DFT results

[r2SCAN] Au3Ca2Pd2 in C2/m, monoclinic: closest atom–atom distance = 2.710 Å